DFT results

formula & theory & remark & result \\
\hline
lone Co adatom at a step of Ag(100) whose edge runs along a close-packed row & transition-state theory on RPBE with r2SCAN+rVV10's prefactor & the same calculation in r2SCAN+rVV10 missed its lab check on barriers & rate constant k(25 °C) per path for terrace hops 1000 s⁻¹; rate constant k(100 °C) per path for terrace hops 86000 s⁻¹; rate constant k(250 °C) per path for terrace hops 1.3e+07 s⁻¹; rate constant k(400 °C) per path for terrace hops 2.1e+08 s⁻¹ \\
isolated Sn adatom at the A-type step (square microfacet) of Hf(0001) & transition-state theory on PBEsol & the same calculation in r2SCAN+rVV10 missed its lab check on barriers & rate constant k(25 °C) per path for terrace hops 4.6e+09 s⁻¹; rate constant k(100 °C) per path for terrace hops 1.5e+10 s⁻¹; rate constant k(250 °C) per path for terrace hops 5.9e+10 s⁻¹ \\